[HSE06+D3] Hf2SnS6 (P-31m), sheet, 3 layers: electron affinity = 5.6 eV
[r2SCAN+SOC] tetragonal ZrIrIn5 (P4/mmm, no. 123), yttrium incorporated on the zirconium sublattice (Y_{Zr}), 1 out of 4: substitution energy = -1.2 eV
[r2SCAN+rVV10] A15 trichromium silicide, palladium incorporated on the silicon sublattice (Pd_{Si}), 1 out of 8: substitution energy = 2.5 eV
[DFT-HSE06] orthorhombic Zr4GaC2 (Cmcm, no. 63), neutral vacancy on the zirconium sublattice (V_{Zr}) (4-fold site), 42-site supercell: electronic DOS in a window of about ±0.4 eV centered on the Fermi energy = 0.381 states/eV per atom